Calculated properties

| compound | space group | system | method | result |
|---|---|---|---|---|
| K₂Pb(OH)₆ | No. 148 | - | r2SCAN+rVV10 | theoretical bandgap energy 2.80 eV |
| titanium molybdenum nitride Ti₃MoN₄ | No. 139 | - | r2SCAN | mass per unit volume 6.38 g/cm³; E_compound − E_competing phases 84 meV atom⁻¹; crystal binding energy relative to isolated atoms 6.36 eV/atom; electronic density of states at the Fermi level N(EF) 0.53 per eV per atom |
| YCI | No. 12 | - | rev-vdW-DF2 | formation energy per atom -0.95 eV/atom |
| titanium molybdenum nitride Ti₂₅Mo₅N₂₉ | No. 83 | neutral N vacancy (V_N) | r2SCAN | change in net magnetic moment per vacancy 1.05 μ_B |
| Ba₂Ag₂ZnO₂Se₂(510) slab | No. 64 | - | r2SCAN | surface energy γ 0.58 J m⁻² |
| ruthenium osmium silicide RuOsSi₄ | No. 64 | gap: HSE06, wavelength: 589, thickness: 500 | r2SCAN with independent particles and HSE06's gap, at long wavelengths | independent-particle refractive index in the long-wavelength limit 3.96; zero-frequency birefringence at the independent-particle level 0.135 |
| Li₁₆Ni₄MoO₄(PO₄)₇ | No. 1 | - | r2SCAN+U | mass per unit volume 3.00 g/cm³; E_compound − E_competing phases 63 meV atom⁻¹ |
| BeGa₂SiAs₄ | No. 82 | - | r2SCAN | formation energy per atom -0.37 eV/atom |
| magnesium bismuth telluride Mg₅Bi₂Te₂ | No. 115 | - | r2SCAN+rVV10 | volume per atom 31.9 Å³/atom |
| Sr₃₉CaLaCu₁₅O₆₄ | No. 1 | - | r2SCAN+U | net spin moment 0.00 μ_B/atom |
| GaNbSi₂₂O₄₈ | No. 1 | - | HSE06 | theoretical bandgap energy 5.84 eV |
| In2TeSe2 | R-3m | - | HSE06+D3 | net spin moment 0.00 μ_B/atom |
| ZnMoSi₂N₄Cl₂(010) slab | No. 7 | - | r2SCAN | surface energy γ 0.03 J m⁻² |
| Mo4AgB4Sb | I-42m | - | PBEsol | volume per atom 12.7 Å³/atom |
| K₂Li₂TlHg₂VS₈ | No. 16 | - | r2SCAN | formation energy per atom -0.87 eV/atom |
| Cu₂BeSiS₄(102) slab | No. 121 | slab: large | the study of adsorption in HSE06+D4 (starting from r2SCAN's structures) | E_ads of CO (HSE06+D4) -0.72 eV |